{"compound": "cyclo[CCCH2CHCCHCHCH2]* on Rh(211)", "method": "rev-vdW-DF2", "net Bader charge of the adsorbate [e]": -0.62, "adsorption-induced work function shift Δφ for a surface area of 1.07 nm² per adsorbate [eV]": -0.66, "highest-frequency harmonic mode of the adsorbate [cm^-1]": 2976}
{"compound": "amorphous SiO2 with 4.1 OH per nm²", "system": "reaction [C4H9O3P]H* + MoOCl4 → [C4H9O3P]MoOCl3* + HCl at a full inhibitor layer of butylphosphonic acid (bound by BuPO3H2 + OH* → PC4H10O3* + H2O; 3.4 per nm²), 1.45 nm² cell", "method": "rev-vdW-DF2//r2SCAN+rVV10", "remark": "not checked against measurements; a chelated product may be lower; one patch of a glass that a learned potential made; the slab has a lower form", "ΔE_r for non-interacting reactants going to non-interacting products [eV]": 0.04}
{"compound": "amorphous In-Zn-O with In:Zn = 1:5", "system": "Zn atom (bonded to 4 O at 1.93 to 2.01 Å) (the higher in coupling of 2 such), non-defective cell, melt-quench realization 1", "method": "r2SCAN", "remark": "such values missed their lab check; a learned potential made the glass", "⁶⁷Zn quadrupole coupling C_Q (eQV_zz/h) [MHz]": 25.0, "quadrupolar asymmetry parameter η_Q": 0.38}
{"compound": "TiC", "space_group": "Fm-3m", "system": "Ag diffusion via vacancies, substitutional on the C site, paired with V_C", "method": "RPBE on r2SCAN geometries", "remark": "the same calculation in r2SCAN missed its lab check", "activation energy of diffusion at a fixed vacancy concentration [eV]": 2.69}
{"compound": "(-111) face of bare monoclinic HfO2", "system": "ordered monolayer of the thiol C18H38S (R-SH → RS* + H*, R = octadecyl, H* on a surface anion), coverage 2.29 molecules nm⁻², 1 per surface cell", "method": "rev-vdW-DF2", "remark": "not checked against measurements", "monolayer formation energy per molecule from the uncoated substrate and the vapor (negative values favorable) [eV]": -3.00, "ΔE_rxn per unit area (vs uncoated surface + gas, negative if exothermic) [eV/nm²]": -6.9}
{"compound": "polar orthorhombic (Pca21) ZrO2 with N on 3.12% of the anion sites and compensating vacancies on 1.56% of the O sites", "system": "single-domain (111)-oriented film, 0% biaxial strain, Zr32O61N2 supercell, axis 1 along the long axis, axis 3 along the polarization referenced to fluorite", "method": "r2SCAN", "remark": "not checked against measurements", "piezoelectric stress coefficient e33 [C m⁻²]": -1.13, "piezoelectric stress coefficient e31 [C m⁻²]": -1.59, "piezoelectric stress coefficient e32 [C m⁻²]": -1.63, "piezoelectric stress coefficient e15 [C m⁻²]": -0.23, "piezoelectric stress coefficient e24 [C m⁻²]": 0.70}
{"compound": "the gas-phase reaction Rh(CH2CHCHCH2)Cp → Rh(CH2CHCHCH2) + Cp", "method": "a collision-limit estimate on PBE0-D3(BJ) with Lindemann falloff", "remark": "not checked against measurements", "lg(k_upper / s⁻¹) at 300 °C, 100 Pa of N2": -17.7}
{"compound": "Co", "space_group": "P63/mmc", "system": "cleavage through a sheet of Sc on Co sites in the (0001) plane, 4.78 Sc per nm² or 1 per 4 primitive cells of the plane, neutral cell, cut between atomic planes 1.98 Å apart", "method": "PBEsol", "remark": "not checked against measurements", "change in work of separation per Sc solute atom vs. the undoped crystal, without surface relaxation [eV]": -0.51, "critical cleavage stress σ_c for rigid separation [GPa]": 32.1, "relative change in cohesive strength (peak traction) vs. the pure crystal [%]": -11.6}
{"compound": "gas-phase dissociative electron attachment e⁻ + SiMe3(acac) → SiMe3 + acac⁻", "system": "acac: acetylacetonato", "method": "r2SCAN-D4//ωB97X-D3(BJ)", "remark": "not checked against measurements", "minimum energy thermochemically required for the reaction at 0 K [eV]": 1.24}
{"compound": "amorphous In-Zn-O with In:Zn = 1:1", "system": "In atom (bonded to 5 O; 3.91 Å from the defect) at an O vacancy holding one H (charge +1; as H on metal; the missing O was bonded to 4 In; nearest metals In at 2.1 Å, In at 2.2 Å, In at 2.2 Å, In at 2.4 Å and Zn at 3.5 Å)", "method": "LAK on r2SCAN geometries", "remark": "such values missed their lab check, which had only other elements; a learned potential made the glass", "¹¹⁵In nuclear quadrupole coupling constant (C_Q) [MHz]": 208}
{"compound": "anatase-type TiO2 with Ti-site co-doping by 4 Mg and 8 Ta per 12 formula units", "system": "lowest-energy configuration found, relaxed to zero stress, space group P-1", "method": "r2SCAN+rVV10", "remark": "not checked against measurements", "effective coordination number of Mg": 5.8, "largest magnesium shift from the ideal position [angstrom]": 0.07, "largest oxygen shift from the ideal position [angstrom]": 0.13}
{"compound": "polar orthorhombic (Pca21) Hf0.5Zr0.5O2 with Ba on 6.25% of the cation sites and compensating vacancies on 3.12% of the O sites", "system": "zero stress, one Hf15Zr15Ba2O62 special quasirandom structure (SQS)", "method": "r2SCAN+rVV10", "mean Bader net atomic charge on barium [e]": 1.53, "mean Bader net atomic charge on hafnium [e]": 2.72, "mean Bader net atomic charge on zirconium [e]": 2.68, "mean Bader net atomic charge on oxygen [e]": -1.35}
{"compound": "Al2Pt", "space_group": "Fm-3m", "system": "O_i center, lowest-energy site, O coordinated by 2 Al and 1 Pt", "method": "r2SCAN", "remark": "rough, from a coarse k-mesh", "relaxation volume [Å^3]": 11.4}
{"compound": "interstitial H in amorphous In-Ga-Zn oxide (In:Ga:Zn = 2:3:1)", "system": "174-atom sample no. 4, Fermi level at the conduction band minimum, against ½H2", "method": "HSE06", "remark": "a learned potential made the glass; not checked against measurements; includes a lasting rearrangement of the glass", "minimum formation energy across sites in the -1 charge state (O–H configuration with two electrons trapped nearby) [eV]": 0.05}
{"compound": "shorted capacitor of wurtzite Al0.67Sc0.33N (0001) on Ti-ended TiN(111) and under Ru(0001)", "system": "8 cation planes thick, ordered alloy with zigzag chains of the rarer cation, rock-salt TiN and hcp Ru strained to fit the film, abrupt single-domain model", "method": "RPBE on r2SCAN+rVV10 geometries", "remark": "not checked against measurements; the bottom electrode is strained by up to 5.6%; such voltages were far off in lab checks, mostly with the wrong sign", "built-in bias from the top-minus-bottom electron barrier difference at zero electric displacement [V]": 0.36}
{"compound": "I-atom loss on electron ionization of gaseous AlF2I (products: AlF2⁺ + I + 2 e⁻)", "method": "PBE0-D3(BJ)//ωB97X-D3(BJ)", "remark": "not checked against measurements", "minimum energy thermochemically required for the reaction at 0 K [eV]": 12.20}
{"compound": "bare NiAl(110)", "system": "O atom (in CO; bonded to C) of reacted CO2 (split into O (on Al and Ni) and CO (on Ni)), coverage 1.08 per nm²", "method": "PBEsol ΔSCF on r2SCAN+rVV10 geometries", "remark": "its lab check passed, but had no case like this; other products may be lower", "binding energy E_b of the oxygen 1s level with respect to the Fermi energy after calibration to one experimental line [eV]": 532.48}
{"compound": "reaction 3 MoH2Cp2(g) + 1/2 Si2H6(g) → Mo3Si(s) + 6 CpH(g) + 3/2 H2(g)", "method": "ωB97M-V with measured sublimation enthalpies and rev-vdW-DF2's formation energy of the solid", "remark": "this method missed its lab check", "enthalpy of reaction at 298 K [eV]": -2.65}
{"compound": "first transition state in the aqueous cleavage of the Si-Si bond of SiH2F-SiH3 (a cluster model of silicon) by HF", "system": "3 further explicit waters, etchant at 1 mol/L, associative path; at this point: Si-F forms", "method": "B3LYP-D4/C-PCM", "Si–Si distance to the leaving group [angstrom]": 2.345, "abs(ν_imag) [cm^-1]": 67, "length of the forming Si–F bond [angstrom]": 2.412, "angle between the incoming and leaving groups at the reaction center [°]": 77}
{"compound": "amorphous In-Zn oxide (In:Zn = 5:1)", "system": "In atom (bonded to 5 O; 2.80 Å from the defect) at an O vacancy (charge 0; the missing O was bonded to 4 In; nearest metals In at 1.8 Å, In at 2.0 Å, In at 2.8 Å, In at 2.8 Å and In at 3.7 Å)", "method": "r2SCAN", "remark": "not checked against measurements; a learned potential made the glass; the structure isn't a minimum in HSE06; it may ionize in a larger cell; includes a lasting rearrangement of the glass; with the core hole its sign may differ", "In 1s BE shift (initial state only) vs. mean In BE of the defect-free film [eV]": -0.05, "initial-state In 1s core-level binding energy shift relative to the same atom in the defect-free structure [eV]": -0.14}
{"compound": "gas-phase reaction CBrI3⁻ → CBrI2⁻ + I", "method": "ωB97M-V//ωB97X-D3(BJ)", "remark": "not checked against measurements", "dissociation energy D_0 [eV]": 1.14}
{"compound": "the reaction CCHC(C)CHCCHC* → CHCCHC(C)CHC* + C* on Ru(10-11)", "method": "optB88-vdW//rev-vdW-DF2", "remark": "not checked against measurements", "reaction energy with each species adsorbed separately [eV]": -0.06}
{"compound": "otherwise H-covered Ge(110)", "system": "reaction NH3(g) → NH2* + H* (dissociative adsorption) at two bonded surface atoms (bare Ge and bare Ge), 1.36 nm² cell", "method": "r2SCAN+rVV10", "remark": "this method missed its lab check on barriers", "activation barrier relative to the adsorbed state [eV]": 1.49, "TS energy vs. separated reactants [eV]": 0.29, "E_a,rev [eV]": 1.49}
{"compound": "tetragonal (P42/nmc) HfO2 with Mg on 3.12% of the cation sites and compensating vacancies on 1.56% of the O sites", "system": "clamped to the polar phase's (111) plane at -3% biaxial strain, in its own lowest orientation, one quasi-random Hf31MgO63 cell", "method": "PBEsol", "remark": "the same calculation in r2SCAN+rVV10 missed its lab check; the tetragonal cell is distorted, and is tetragonal only on average", "film energy relative to the polar orthorhombic phase (Pca2_1) film [meV per formula unit]": -22.6}